Formula & Symmetry & Case & Theory & Remark & Result & experiment \\
\hline
AuCu3-type PuAl$_3$ & - & - & HSE06 & not the ground state; doubtful & average DOS within approximately ±0.2 eV of the Fermi level 0.908 states/eV per atom; degree of spin polarisation around E$_F$ 61.71 %; maximum atom-resolved spin moment 4.831 μB & - \\
V$_4$GaC$_2$As & P$\bar{6}$m2 & - & HSE06 & - & average DOS within approximately ±0.2 eV of the Fermi level 0.377 states/eV per atom; shear modulus (VRH average) 133.8 GPa; aggregate Young's modulus Y (VRH) 330.5 GPa; c$_{11}$ 351.2 GPa; c$_{12}$ 94.85 GPa; c$_{13}$ 160.4 GPa & - \\
V$_2$GaC MAX phase & - & -1% isotropic strain within the (0001) plane & HSE12 & - & average DOS within approximately ±0.2 eV of the Fermi level 0.369 states/eV per atom; E(ε) − E(0) 2.938 meV/atom; ⟨σ$_∥$⟩ (tension positive) -3.987 GPa & - \\
Sc$_2$PSe & Pmmn & fixed Sc$_2$AsSe cell & HSE06 & - & average DOS within approximately ±0.2 eV of the Fermi level 0.277 states/eV per atom; shear modulus (VRH average) 57.35 GPa; aggregate Young's modulus Y (VRH) 138.2 GPa; Poisson's ratio (Voigt–Reuss–Hill average) 0.205; longitudinal wave velocity of the polycrystalline aggregate 6.151 km/s; aggregate shear-wave velocity V$_S$ 3.748 km/s & - \\
MnFe$_3$Ge$_4$ & R3 & - & PBEsol & - & average DOS within approximately ±0.2 eV of the Fermi level 0.799 states/eV per atom; degree of spin polarisation around E$_F$ -60.88 %; maximum atom-resolved spin moment 1.951 μB & - \\
Fe$_3$Ni$_7$ & C2/m & +4.5% isotropic strain within the (001) plane & HSE06 & - & average DOS within approximately ±0.2 eV of the Fermi level 0.219 states/eV per atom; degree of spin polarisation around E$_F$ 4.61 %; maximum atom-resolved spin moment 3.523 μB & - \\
ScRh$_4$In$_3$ & Pmmm & +3% uniaxial deformation along [010] & r²SCAN & - & average DOS within approximately ±0.2 eV of the Fermi level 0.327 states/eV per atom; E(ε) − E(0) 7.262 meV/atom; uniaxial stress (tension positive) 4.643 GPa & - \\
RbKCo$_4$Te$_4$ & C2/m & ferromagnetic & r²SCAN & - & average DOS within approximately ±0.2 eV of the Fermi level 0.592 states/eV per atom; degree of spin polarisation around E$_F$ -16.10 %; maximum atom-resolved spin moment 1.700 μB & - \\
In2GeSTe2 & P3m1 & - & optPBE-vdW & - & average DOS within approximately ±0.2 eV of the Fermi level 0.249 states/eV per atom & - \\
epsilon-TiO & - & - & r2SCAN+SOC & - & average DOS within approximately ±0.2 eV of the Fermi level 0.109 states/eV per atom & - \\
LiAg$_4$ & Immm & - & PBEsol & - & average DOS within approximately ±0.2 eV of the Fermi level 0.259 states/eV per atom; shear modulus (VRH average) 26.43 GPa; aggregate Young's modulus Y (VRH) 72.24 GPa; Poisson's ratio (Voigt–Reuss–Hill average) 0.367; longitudinal wave velocity of the polycrystalline aggregate 3.740 km/s; aggregate shear-wave velocity V$_S$ 1.716 km/s & - \\
NbRu & P4/nmm & - & r²SCAN & - & average DOS within approximately ±0.2 eV of the Fermi level 0.909 states/eV per atom; shear modulus (VRH average) 83.06 GPa; aggregate Young's modulus Y (VRH) 221.7 GPa; c$_{11}$ 342.8 GPa; c$_{12}$ 183.0 GPa; c$_{13}$ 160.9 GPa & - \\
In4AlNSb4 & R3m & - & HSE06 & - & average DOS within approximately ±0.2 eV of the Fermi level 0.091 states/eV per atom & - \\
NiO & Fm$\bar{3}$m & +1.6% biaxial (001) strain at constant perpendicular cell length & WC & not the ground state & average DOS within approximately ±0.2 eV of the Fermi level 0.669 states/eV per atom; Fermi-surface average of v$_F$ 2.918 10⁵ m/s; degree of spin polarisation around E$_F$ -2.42 %; maximum atom-resolved spin moment 1.347 μB & unstrained NiO (rock salt, Fm-3m): ordered moment 2 μB (for Ni) \\
VPdCoNi & Pmmm & - & r²SCAN & - & average DOS within approximately ±0.2 eV of the Fermi level 0.797 states/eV per atom; Fermi-surface average of v$_F$ 1.959 10⁵ m/s & - \\
ε-Ti2N & P42/mnm & - & SCAN & - & average DOS within approximately ±0.2 eV of the Fermi level 0.462 states/eV per atom & - \\
MgGa & C2/m & - & BEEF-vdW & - & average DOS within approximately ±0.2 eV of the Fermi level 0.385 states/eV per atom; Fermi-surface average of v$_F$ 10.71 10⁵ m/s & - \\
Pt2HgSn4 & R-3m & - & PBEsol & - & average DOS within approximately ±0.2 eV of the Fermi level 0.341 states/eV per atom & - \\
Hf$_2$Ti$_4$NiSb & Pm & - & r2SCAN+SOC & - & average DOS within approximately ±0.2 eV of the Fermi level 0.896 states/eV per atom & - \\
BaPtZnGa$_2$ & I$\bar{4}$m2 & - & HSE06 & - & average DOS within approximately ±0.2 eV of the Fermi level 0.419 states/eV per atom & - \\
BaAuZn$_2$Si & I4mm & - & LDA & - & average DOS within approximately ±0.2 eV of the Fermi level 0.374 states/eV per atom & - \\
CsCuAs & C2/m & - & HSE06 & - & average DOS within approximately ±0.2 eV of the Fermi level 0.275 states/eV per atom & - \\
Ni$_2$In$_3$ & P$\bar{3}$m1 & +2.4% uniaxial deformation along [0001] & SG4 & - & average DOS within approximately ±0.2 eV of the Fermi level 0.328 states/eV per atom; uniaxial stress (tension positive) 4.135 GPa & - \\
CdFeRh4Al2 & P4/mmm & - & optB88-vdW & - & average DOS within approximately ±0.2 eV of the Fermi level 0.265 states/eV per atom; degree of spin polarisation around E$_F$ -24.75 %; maximum atom-resolved spin moment 3.137 μB & - \\
CaMgRh$_2$Si$_2$ & P$\bar{3}$m1 & - & mBEEF & - & average DOS within approximately ±0.2 eV of the Fermi level 0.543 states/eV per atom & - \\
CuZr & Cmcm & - & LDA & - & average DOS within approximately ±0.2 eV of the Fermi level 0.960 states/eV per atom; Fermi-surface average of v$_F$ 2.369 10⁵ m/s & - \\
Zn4HgO5 & I4/m & - & r²SCAN & - & average DOS within approximately ±0.2 eV of the Fermi level 0.072 states/eV per atom & - \\
Pd$_3$Si & Pm$\bar{3}$m & - & HSE06 & - & average DOS within approximately ±0.2 eV of the Fermi level 0.230 states/eV per atom; Fermi-surface average of v$_F$ 2.941 10⁵ m/s; shear modulus (VRH average) 69.95 GPa; aggregate Young's modulus Y (VRH) 187.3 GPa; c$_{11}$ 264.2 GPa; c$_{12}$ 159.2 GPa & - \\
TaRhCoZn & F$\bar{4}$3m & +1.2% isotropic strain within the (110) plane & PBEsol & - & average DOS within approximately ±0.2 eV of the Fermi level 0.731 states/eV per atom; Fermi-surface average of v$_F$ 2.614 10⁵ m/s; degree of spin polarisation around E$_F$ 20.56 %; maximum atom-resolved spin moment 0.508 μB; spin-orbit-induced magnetic anisotropy energy (positive for an easy axis) -0.007 meV/atom; magnetocrystalline anisotropy constant K (K > 0 for an easy axis) -0.086 MJ/m³ & - \\
TiSe$_2$ & P6$_3$mc & - & N12 & - & average DOS within approximately ±0.2 eV of the Fermi level 0.353 states/eV per atom & - \\
CaLaAlSn & Amm2 & fixed CaLaGaSn cell & SG4 & - & average DOS within approximately ±0.2 eV of the Fermi level 0.590 states/eV per atom; Fermi-surface average of v$_F$ 2.988 10⁵ m/s & - \\
V$_3$CuN & Pm$\bar{3}$m & fixed Co$_3$CuN cell & TASK & - & average DOS within approximately ±0.2 eV of the Fermi level 0.795 states/eV per atom & - \\